Crystal  Space group  Theory  Screening wavenumber [Å⁻¹]
GaGeS2  P-3m1  a fit to the RPA's screening (on r²SCAN's bands)  1.22